Crystal  Symmetry  Method  Density of states at the Fermi level [per eV per atom]
Y3O  R-3c  r²SCAN  0.81
Sc2HfP3  No. 12  r²SCAN  0.25